Simulation summary

compound & space group & functional & remark & result \\
\hline
TlInCl$_2$ & No. 51 & r²SCAN+rVV10 & - & m$_h$* along the heaviest direction 2.23 m₀; vertical energy spacing from the valence band edge to the next band below 1.47 eV; smallest splitting between the lowest and next conduction bands near the conduction band minimum 0.08 eV; closest approach in energy of the top valence band to the next lower band around the VBM 1.42 eV; mean in-plane effective mass of holes m$_h$* 0.26 m₀ \\
LiCuO & No. 67 & DFT-r2SCAN & - & m$_h$* along the heaviest direction 1.92 m₀; vertical energy spacing from the valence band edge to the next band below 1.13 eV \\
SnP$_2$S$_6$ & No. 146 & a calculation of effective masses (r²SCAN on HSE06's structure, without spin-orbit coupling) & or more & m$_h$* along the heaviest direction 50 m₀ \\
Tl$_5$S$_2$I & No. 127 & r²SCAN+rVV10 & - & m$_h$* along the heaviest direction 0.43 m₀; vertical energy spacing from the valence band edge to the next band below 0.00 eV; smallest splitting between the lowest and next conduction bands near the conduction band minimum 0.72 eV; closest approach in energy of the top valence band to the next lower band around the VBM 0.00 eV; larger of the average electron and hole effective masses 0.35 m₀ \\